First-principles data

r2SCAN+rVV10 run on C₁₈H₃₂CuN₂O₈P₂ [P1̄, No. 2] finished: energy above hull = 127 meV/atom, cohesive energy = 4.55 eV/atom, density = 1.61 g/cm³